Simulation summary

Ru2AlGe (Pmma) | r²SCAN | average QTAIM atomic volume of Ru 18.3 Å^3 | average QTAIM atomic volume of Al 5.0 Å^3 | average QTAIM atomic volume of Ge 11.9 Å^3
RbMgAlH6 (Imma) | r2SCAN + spin-orbit coupling | r2SCAN-calculated gap including spin-orbit effects 3.76 eV
PdCd2In (P63/mmc) | r²SCAN | N_4d(E_F) of Pd in states/(eV·Pd atom) 0.13 | N_4d(E_F) of Cd in states/(eV·Cd atom) 0.007 | N_5s(E_F) of In in states/(eV·In atom) 0.058 | N_5p(E_F) of In in states/(eV·In atom) 0.50
Sr2RuRhGe2 (P-4m2) | r²SCAN | DOS at E_F 0.55 per eV per atom
NbIrP (Pnma) | r²SCAN | Nb-site μ_spin magnitude (incl. SOC) 0.32 μB
La3Ni2Au2 (C2/m) | r²SCAN | bulk modulus B_0 73 GPa
Y2Bi4S9 (P-3c1) | r2SCAN+rVV10 | average Bader charge of Y 2.04 e | average Bader charge of Bi 1.44 e | average Bader charge of S -1.09 e
AgInHfS4 (Imma) | r²SCAN | d_NN(Ag–S) 2.51 Å | d_NN(Hf–S) 2.56 Å | d_NN(In–S) 2.60 Å
MgCoCm2O6 (P21/c) | r2SCAN+U | m_e* (DOS) 7.7 m_e | conduction band effective density of states N_c at 300 K 5.4e+20 per cm³ | CB1–CB2 separation within the CBM spin channel 0.18 eV | hole effective mass m_p* 7.8 m_e | hole density-of-states effective mass 9.4 m_e | valence-band effective DOS at 300 K 7.3e+20 per cm³
AcAgMgTe3 (P21/m) | r2SCAN+rVV10 | average Bader charge of Ag 0.03 e | average Bader charge of Mg 1.65 e | average Bader charge of Ac 1.89 e | average Bader charge of Te -1.19 e
CdBi2 (Pnnm) | r2SCAN+rVV10 | volume-normalised absorption cross-section of a small spherical particle in water over 400–700 nm 14 μm²/μm³ | volume-normalised absorption cross-section of a small spherical particle in water over 700–1350 nm 4.2 μm²/μm³
C13H15AlN2 (P-1) | r2SCAN+rVV10 shifted to the HSE06 gap | refractive index for 589 nm light polarised at an angle of 40° to the a-axis 1.68 | n (λ = 589 nm, E at 31° to b) 1.85 | 589 nm refractive index for polarization 33° off the c-axis 2.03